{"formula": "HNEtMe adsorbed on Ru(0001), with a full layer of H in fcc hollows", "case": "molecular adsorption, coverage 0.99 nm⁻²", "xc": "rev-vdW-DF2", "remark": "not checked against measurements", "adsorption energy (negative if bound) [eV]": -0.55}
{"formula": "tricarbonyl(1,3-cyclohexadiene)ruthenium adsorbed on amorphous HfO2 with 6.7 OH per nm²", "case": "molecular adsorption, coverage 0.84 nm⁻²", "xc": "HSE06-D3//r2SCAN+rVV10", "remark": "not checked against measurements; one small patch, and a learned potential made the glass", "adsorption energy (negative if bound) [eV]": -1.26}
{"formula": "SiMe3Cl adsorbed on Si(110), with one H on each top Si atom", "case": "molecular adsorption, coverage 0.80 nm⁻²", "xc": "ωB97M-V//r2SCAN+rVV10", "remark": "not checked against measurements", "adsorption energy (negative if bound) [eV]": -0.37}
{"formula": "α-cristobalite SiO2(101) (4.9 single silanols per nm²) with adsorbed GaCl", "case": "molecular adsorption, coverage 0.61 nm⁻²", "xc": "ωB97M-V//r2SCAN+rVV10", "remark": "the same calculation in r2SCAN+rVV10 missed its lab check", "adsorption energy (negative if bound) [eV]": -0.65}
{"formula": "iPrNH2 adsorbed on hydroxylated α-Al2O3(0001), with 15.3 bridging OH per nm²", "case": "molecular adsorption, coverage 0.73 nm⁻²", "xc": "rev-vdW-DF2//r2SCAN+rVV10", "remark": "not checked against measurements", "adsorption energy (negative if bound) [eV]": -0.61}
{"formula": "Mo(PF3)6 on Mo(110) with 4.6 preadsorbed N atoms per nm²", "case": "periodic surface cell of 1.75 square nanometres", "xc": "rev-vdW-DF2", "remark": "this method missed its lab check on clean surfaces; the search may have missed a lower arrangement of the layer", "adsorption energy E_ads (negative = bound) [eV]": -0.55, "adsorption energy difference from the bare surface (positive if weaker) [eV]": -0.11}
{"formula": "Zr(NEtMe)4 adsorbed on bare bixbyite Y2O3(111)", "case": "coverage 0.52 per nm², intact", "xc": "ωB97M-V//r2SCAN+rVV10", "remark": "not checked against measurements", "adsorption energy (negative if bound) [eV]": -3.58}
{"formula": "SiCl4 adsorbed on the hydroxylated monoclinic ZrO2 (001) surface (7.5 bridging OH/nm²)", "case": "molecular adsorption, coverage 0.93 nm⁻²", "xc": "r2SCAN+rVV10", "remark": "not checked against measurements", "adsorption energy (negative if bound) [eV]": -1.65}
{"formula": "acetylacetone (enol) adsorbed on bare bixbyite In2O3(111)", "case": "molecular adsorption, coverage 0.56 nm⁻²", "xc": "HSE06-D3//r2SCAN+rVV10", "remark": "at best metastable, as a reacted form is lower in r2SCAN+rVV10", "adsorption energy (negative if bound) [eV]": -1.91}
{"formula": "atomic O adsorbed on clean Ge(100)-p(2×2) with buckled dimers", "case": "areal density of adsorbates: 0.78 nm⁻²", "xc": "HSE06-D3//r2SCAN+rVV10", "remark": "the same calculation in r2SCAN+rVV10 missed its lab check; a bond of the surface opens", "adsorption energy (negative if bound) [eV]": -5.08, "adsorption energy relative to ½ O2 [eV]": -2.36}
{"formula": "B2H6 adsorbate on OH/NH-terminated β-Si3N4(0001) (6.0 OH nm⁻², 6.0 NH nm⁻²)", "case": "molecular adsorption, coverage 0.67 nm⁻²", "xc": "rev-vdW-DF2//r2SCAN+rVV10", "remark": "not checked against measurements; the surface is metastable, as it has a lower form", "adsorption energy (negative if bound) [eV]": -0.26}
{"formula": "CHF3 adsorbed on a freestanding graphene sheet", "case": "molecular adsorption, coverage 0.77 nm⁻²", "xc": "r2SCAN+rVV10", "remark": "not checked against measurements", "adsorption energy (negative if bound) [eV]": -0.22}
{"formula": "fluorinated wz-ZnO(10-10) (11.9 F/nm²) with adsorbed MoF6", "case": "molecular adsorption, coverage 0.75 nm⁻²", "xc": "r2SCAN+rVV10", "remark": "not checked against measurements; partly dissociated, with a bond stretched by over 18%; the surface is metastable, as it has a lower form; at best metastable, as a reacted form is lower in r2SCAN+rVV10; a bond of the surface opens", "adsorption energy (negative if bound) [eV]": -1.22}
{"formula": "H2 on Si-terminated CoSi2(111)", "xc": "r2SCAN+rVV10//rev-vdW-DF2", "remark": "the same calculation in rev-vdW-DF2 missed its lab check", "adsorption energy E_ads (negative = bound) [eV]": -0.04}
{"formula": "adsorbed SiH4 on β-Ga2O3(010) after fluorination to 2.9 terminal plus 8.7 bridging F per nm²", "case": "molecular adsorption, coverage 0.73 nm⁻²", "xc": "rev-vdW-DF2//r2SCAN+rVV10", "remark": "not checked against measurements; the surface is metastable, as it has a lower form", "adsorption energy (negative if bound) [eV]": -0.53}
{"formula": "SiHMe3 adsorbed on Ir(111), with a quarter layer of O in fcc hollows (2×2)", "case": "molecular adsorption, coverage 0.98 nm⁻²", "xc": "rev-vdW-DF2", "remark": "not checked against measurements; at best metastable, as a reacted form is lower in r2SCAN+rVV10", "adsorption energy (negative if bound) [eV]": -1.27}